Simulation summary

With PBEsol, we obtain for AlGaZnS$_{4}$ (I$\bar{4}$, No. 82) (2 GPa) a directional harmonic mean hole mass ⟨1/m$_{h}$*⟩⁻¹ of 0.479 m_0.
With PBEsol, we obtain for Rb2GeCl4 (C2/m) a directional harmonic mean hole mass ⟨1/m$_{h}$*⟩⁻¹ of 1.748 m_0.
With PBEsol, we obtain for Zn$_{5}$PbTe$_{6}$ (P3m1, No. 156) a directional harmonic mean hole mass ⟨1/m$_{h}$*⟩⁻¹ of 0.319 m_0.
Calculations on ScLuO3 (R-3c) (on the lattice of YLuO3) with r2SCAN yield a directional harmonic mean hole mass ⟨1/m$_{h}$*⟩⁻¹ of 0.848 m_0.
Calculations on AgAlGeS4 (I-4) (-1% uniaxial strain along [001]) with r2SCAN yield a directional harmonic mean hole mass ⟨1/m$_{h}$*⟩⁻¹ of 1.259 m_0, a median optical transition energy of 6.466 eV, an elastic strain energy of 0.168 meV/atom and a stress along the uniaxial loading direction (positive for tension) of -0.222 GPa.
With mBEEF, we obtain for C4H6N6S3 (C2/c) a directional harmonic mean hole mass ⟨1/m$_{h}$*⟩⁻¹ of 2.266 m_0.
Calculations on LiBi4Ta3O14 (C2/c) with r2SCAN yield a directional harmonic mean hole mass ⟨1/m$_{h}$*⟩⁻¹ of 1.316 m_0.
Calculations on antimony pentachloride (P6$_{3}$/mmc, No. 194) (1 GPa) with PBEsol+D3(BJ) (remark: doubtful) yield a directional harmonic mean hole mass ⟨1/m$_{h}$*⟩⁻¹ of 3.746 m_0.